According to r2SCAN+SOC, AuCu2AlS4 (I-42m, no. 121) has a mean density of states in a window of roughly ±0.4 eV centred on EF of 0.596 states/eV per atom.

According to rVV10, a neutral S monovacancy (site 3 of 5) in Sn4S5Te3 (P3m1, no. 156) (36-atom simulation cell) has a mean density of states in a window of roughly ±0.4 eV centred on EF of 0.551 states/eV per atom.

At the DFT (r2SCAN) level, a neutral Y monovacancy (16-fold site) in Y2Rh5P2 (P4/mmm, no. 123) (36-atom simulation cell) shows a mean density of states in a window of roughly ±0.4 eV centred on EF of 0.500 states/eV per atom.

At the HSE12s level, Ti7VC2N6 (P1) shows a mean density of states in a window of roughly ±0.4 eV centred on EF of 0.326 states/eV per atom.

At the DFT (PBEsol) level, neutral antisite S on the Al sublattice in AlSnS2 (R-3m, no. 166) (28-atom simulation cell) shows a mean density of states in a window of roughly ±0.4 eV centred on EF of 0.157 states/eV per atom.

At the DFT-LDA level, Pt3TeS3Se2 (P3m1, no. 156) shows a mean density of states in a window of roughly ±0.4 eV centred on EF of 0.251 states/eV per atom.

According to r2SCAN+SOC, a Zr atom occupying a Hf lattice site in HfTiAl2 (P4/mmm, no. 123) (1/8 substitution) has a mean density of states in a window of roughly ±0.4 eV centred on EF of 0.734 states/eV per atom.

At the DFT (r2SCAN) level, an Au atom occupying a Pd lattice site (8-fold site) in Sr3LaPd4 (P4/mmm, no. 123) (1/16 substitution) shows a mean density of states in a window of roughly ±0.4 eV centred on EF of 0.380 states/eV per atom.

At the DFT (r2SCAN) level, Mn5Te4 (I4/m, no. 87) shows a mean density of states in a window of roughly ±0.4 eV centred on EF of 0.735 states/eV per atom, a DOS spin polarization near EF of -1.50 % and a highest spin moment of any atom of 3.256 μ_B.

According to DFT (PBEsol), a neutral Ag monovacancy in HfRh2Ag (P4/mmm, no. 123) (32-atom simulation cell) has a mean density of states in a window of roughly ±0.4 eV centred on EF of 0.875 states/eV per atom.

According to BEEF-vdW, an In atom occupying an Al lattice site in Ca2PdAl3 (R-3m, no. 166) (1/12 substitution) has a mean density of states in a window of roughly ±0.4 eV centred on EF of 0.487 states/eV per atom.

According to DFT (PBEsol), CoPdNi4B2 (Pm) has a mean density of states in a window of roughly ±0.4 eV centred on EF of 0.904 states/eV per atom, a DOS spin polarization near EF of -26.61 % and a highest spin moment of any atom of 1.079 μ_B.

At the DFT (PBEsol) level, a Pd atom occupying a Rh lattice site (site 1 of 3) in Sc2Ir3Rh3B4 (P2/m, no. 10) (1/6 substitution) shows a mean density of states in a window of roughly ±0.4 eV centred on EF of 0.406 states/eV per atom.

According to DFT (r2SCAN), a C atom occupying an O lattice site (next to 5 Hf and 1 Zr) in Hf3ZrO (P1, no. 1) (1/6 substitution) has a mean density of states in a window of roughly ±0.4 eV centred on EF of 0.553 states/eV per atom.

According to N12, a neutral Au monovacancy (site 2 of 2) in AuTlSb (Pna21, no. 33) (24-atom simulation cell) has a mean density of states in a window of roughly ±0.4 eV centred on EF of 0.370 states/eV per atom.

At the MS1 level, a neutral O monovacancy (site 2 of 3) in KLaFe2O6 (P4/mmm, no. 123) (40-atom simulation cell) shows a mean density of states in a window of roughly ±0.4 eV centred on EF of 0.221 states/eV per atom, a DOS spin polarization near EF of -11.19 %, a total spin moment ms of the cell of 31.78 μ_B and a highest spin moment of any atom of 3.692 μ_B.